Within r2SCAN meta-GGA, RhRu2LaB2 [Cmmm, #65] is found to have a mean Bader basin volume (La) of 18.3 Å³, a mean Bader basin volume (Ru) of 15.5 Å³, a mean Bader basin volume (Rh) of 15.8 Å³ and a mean Bader basin volume (B) of 8.1 Å³. Pt6FeMo [P4/mmm, #123] was studied in r2SCAN meta-GGA, where its mean Bader basin volume (Mo) equals 12.1 Å³, its mean Bader basin volume (Fe) equals 9.9 Å³ and its mean Bader basin volume (Pt) equals 16.3 Å³. CsSm2AgS4 [Cmcm] was studied in r²SCAN+rVV10, where its mean Bader basin volume (Cs) equals 33.4 Å³, its mean Bader basin volume (Ag) equals 19.3 Å³, its mean Bader basin volume (Sm) equals 18.3 Å³ and its mean Bader basin volume (S) equals 30.1 Å³. TaAmNaKO5 [P4/nmm, #129] was studied in r2SCAN meta-GGA, where its mean Bader basin volume (K) equals 20.0 Å³, its mean Bader basin volume (Na) equals 8.0 Å³, its mean Bader basin volume (Am) equals 17.3 Å³, its mean Bader basin volume (Ta) equals 10.5 Å³ and its mean Bader basin volume (O) equals 15.7 Å³. Within r2SCAN meta-GGA, TcCeSr2O6 [P2_1/c, #14] is found to have a mean Bader basin volume (Sr) of 16.6 Å³, a mean Bader basin volume (Ce) of 15.3 Å³, a mean Bader basin volume (Tc) of 10.6 Å³ and a mean Bader basin volume (O) of 13.8 Å³. Within r2SCAN meta-GGA, NiTaTi [Fmmm, #69] is found to have a mean Bader basin volume (Ti) of 11.0 Å³, a mean Bader basin volume (Ta) of 18.6 Å³ and a mean Bader basin volume (Ni) of 15.4 Å³. C31H24N9O [P1] was studied in r²SCAN+rVV10, where its mean Bader basin volume (C) equals 9.5 Å³, its mean Bader basin volume (H) equals 6.3 Å³, its mean Bader basin volume (O) equals 13.2 Å³ and its mean Bader basin volume (N) equals 21.0 Å³. CuFeCr4S8 [F-43m] was studied in r2SCAN meta-GGA, where its mean Bader basin volume (Cu) equals 13.8 Å³, its mean Bader basin volume (Fe) equals 12.4 Å³, its mean Bader basin volume (Cr) equals 9.5 Å³ and its mean Bader basin volume (S) equals 22.3 Å³. ZrHf2B6 [P6/mmm, #191] was studied in r2SCAN meta-GGA, where its mean Bader basin volume (Hf) equals 11.6 Å³, its mean Bader basin volume (Zr) equals 11.6 Å³ and its mean Bader basin volume (B) equals 9.2 Å³. Within r2SCAN meta-GGA, SnAg3Sr2 [Cm, #8] is found to have a mean Bader basin volume (Sr) of 20.6 Å³, a mean Bader basin volume (Ag) of 28.3 Å³ and a mean Bader basin volume (Sn) of 33.5 Å³. Within r2SCAN meta-GGA, Ba4RhAg [C2/c] is found to have a mean Bader basin volume (Ba) of 37.2 Å³, a mean Bader basin volume (Rh) of 47.6 Å³ and a mean Bader basin volume (Ag) of 52.0 Å³. Within r2SCAN meta-GGA, Cu2ThKP2 [P-3m1, #164] is found to have a mean Bader basin volume (K) of 21.3 Å³, a mean Bader basin volume (Th) of 21.2 Å³, a mean Bader basin volume (Cu) of 16.4 Å³ and a mean Bader basin volume (P) of 25.4 Å³. Within r²SCAN+rVV10, C32H28MnO10 [P-1, #2] is found to have a mean Bader basin volume (Mn) of 9.9 Å³, a mean Bader basin volume (H) of 6.1 Å³, a mean Bader basin volume (C) of 9.8 Å³ and a mean Bader basin volume (O) of 15.1 Å³. Within r²SCAN+rVV10, ReNClF5 [P2_1/m, #11] is found to have a mean Bader basin volume (Re) of 8.9 Å³, a mean Bader basin volume (N) of 12.7 Å³, a mean Bader basin volume (Cl) of 24.3 Å³ and a mean Bader basin volume (F) of 15.1 Å³. Nb2TiS6 [C2/m, #12] was studied in r²SCAN+rVV10, where its mean Bader basin volume (Ti) equals 8.8 Å³, its mean Bader basin volume (Nb) equals 12.1 Å³ and its mean Bader basin volume (S) equals 23.6 Å³. Rh2Y3Si4 [C2/m, #12] was studied in r2SCAN meta-GGA, where its mean Bader basin volume (Y) equals 15.3 Å³, its mean Bader basin volume (Rh) equals 21.1 Å³ and its mean Bader basin volume (Si) equals 20.1 Å³.